Computed values

When the As(O) defect in m-hafnium(IV) oxide (O site, CN = 4 (Hf), d_avg = 2.20 Å, M = 0 μB (q = +5), 1 μB (q = +4), metastable at q = +5) is calculated with r²SCAN (remark: it has rearranged away from the named sites; one charge is never the lowest (negative U); an unsure charge correction; from an extrapolated curve; such barriers missed their lab check, and real ones can be far lower), the classical capture barrier from the configuration-coordinate curves (electron capture at charge +5) is 0.30 eV.